We ran HSE06 on a neutral S vacancy (V_S) (site 1 of 6) in ordered HgS₀.₇₅Se₀.₂₅ (P3m1, trigonal) (48-atom cell) and found that its theoretical largest gap near EF is 0.557 eV and its theoretical HOMO-LUMO gap is 0.557 eV. We ran HISS on the AuO(110) surface (P2₁/c, monoclinic) (14.0 Å film) (remark: doubtful: it includes the strain energy of another functional's geometry) and found that its surface energy σ is 1.32 J m-2. When Sc₅Si₃ (P6₃/mcm, hexagonal) is calculated with vdW-DF3-opt1, the density of states N(E) averaged over approximately EF ± 0.4 eV is 0.707 states/eV per atom. We ran r2SCAN on La2Pd4GaAl3 (C222) and found that its density of states N(E) averaged over approximately EF ± 0.4 eV is 0.613 states/eV per atom. When an As atom occupying a Ge lattice site (As_Ge) in Ta₄AlGe (I422, tetragonal) (1 in 4) is calculated with HSE06, the substitution energy is -0.16 eV. We ran r2SCAN+rVV10 on the (101) surface of AgF2 (I4/mcm) (11.1 Å film) (remark: doubtful: the cells may differ in a second way, such as a distortion that only some of them made, so their differences needn't come from the stated change) and found that its surface energy σ is 0.67 J m-2. When neutral antisite Sc on the Zr sublattice (Sc_Zr) in Sc₂ZrPd (P4/mmm, tetragonal) (32-atom cell, from the pure elements) is calculated with PBEsol, the energy of formation is 0.11 eV. We ran PBEsol on an In atom occupying a Hf lattice site (In_Hf) in Y₂HfO₅ (C2/c, monoclinic) (1 in 4) and found that its substitution energy is 7.95 eV. We ran N12-SX on a thin (010)-oriented layer of lead(IV) sulfide (about 10 Å thick) and found that its IP is 4.41 eV. When the (110) surface of TaNbMo2 (P4/mmm) (6.8 Å film) is calculated with optB88-vdW, the density of states N(E) averaged over approximately EF ± 0.2 eV is 1.223 states/eV per atom. We ran r2SCAN+D3(BJ) on neutral interstitial Se (Seᵢ) in ScZrPSe (R3m, rhombohedral) (52-atom cell, from the pure elements) and found that its energy of formation is 2.95 eV. We ran TM on the SrPt₂InSb(010) surface (P2₁/m, monoclinic) (4.5 Å film) and found that its work function φ is 3.18 eV. We ran r2SCAN+D3(BJ)-ATM on neutral interstitial Al (Alᵢ) in InAlS₃ (C2/m, monoclinic) (30-atom cell) and found that its total spin magnetic moment of the cell is 1 μB and its largest local spin magnetic moment μ_spin is 0.114 μB. When a Bi atom occupying a Cr lattice site (Bi_Cr) in Fr₂CrSe₂ (Ibam, orthorhombic) (1 in 6) is calculated with mBEEF, the density of states N(E) averaged over approximately EF ± 0.4 eV is 0.288 states/eV per atom, the total spin magnetic moment of the cell is 21 μB and the largest local spin magnetic moment μ_spin is 4.009 μB. When Fe₂PtNi₂ (P4mm, tetragonal) is calculated with MACE-MPA-0 (machine-learned potential), the G_Hill is 73.90 GPa, the E_Hill is 196.2 GPa, the elastic stiffness coefficient c11 is 316.5 GPa, the elastic stiffness coefficient c12 is 78.26 GPa, the elastic stiffness coefficient c13 is 164.1 GPa and the elastic stiffness coefficient c33 is 262.5 GPa. When Cl substituting for F in a sheet of ZrP2O6F2 (1 in 6) is calculated with HISS, the theoretical largest gap near EF is 7.140 eV and the theoretical HOMO-LUMO gap is 7.140 eV. When a neutral N vacancy (V_N) (next to 3 In, 2 Sc and 1 Y) in YScIn₂N₄ (P2/m, monoclinic) (32-atom cell) is calculated with r2SCAN+D3(BJ) (remark: doubtful), the total spin magnetic moment of the cell is 0.334 μB and the largest local spin magnetic moment μ_spin is 0.034 μB. When Ni₂SeTe₂ (P1̄, triclinic) is calculated with HSEsol, the density of states N(E) averaged over approximately EF ± 0.2 eV is 0.427 states/eV per atom. When VCu₂ (P6/mmm, hexagonal) is calculated with optB86b-vdW (remark: doubtful: it includes the strain energy of another functional's geometry), the E_f is 0.08 eV per atom. When the Hf₂Ta₂CN₃(112̄0) surface (P3̄m1, trigonal) (4.6 Å film) is calculated with HSE06, the work function φ is 3.95 eV. We ran r2SCAN on a Mg atom occupying a Ga lattice site (Mg_Ga) (site 1 of 2) in InGa₂Al₂Sb₅ (Cm, monoclinic) (1 in 6) and found that its a-axis length is 14.66 angstrom, its b is 4.427 angstrom, its unit-cell parameter c is 10.82 angstrom, its average nearest-neighbor distance at the 4-coordinate dopant site is 2.769 angstrom and its relative change in mean atomic volume is 0.938 %. We ran HSE06+D3 on a two-dimensional structure of Ga₄TeSeS₂ (Pm, monoclinic) (3 layers) and found that its mean distance to the closest neighbouring atom is 2.393 angstrom, its thickness t measured between outermost atomic centres is 21.74 angstrom and its average layer-to-layer distance is 8.351 angstrom. When HfTa₄Ti₃Si₄ (Amm2, orthorhombic) is calculated with MACE-MPA-0 (machine-learned potential), the G_Hill is 95.82 GPa, the E_Hill is 244.1 GPa, the frequency of the highest optical mode at Γ in the computed cell is 343.4 cm^-1, the mixing enthalpy with respect to P4/mbm TaTiSi and P4/mbm HfTaSi is 9.146 meV per atom, the Poisson's ratio (Hill) is 0.274 and the longitudinal sound speed in the polycrystalline material is 5.585 km s⁻¹. When the Rh₇Pt₂(0001) surface (P3̄1m, trigonal) (13.2 Å film) is calculated with r2SCAN, the work function φ is 5.21 eV.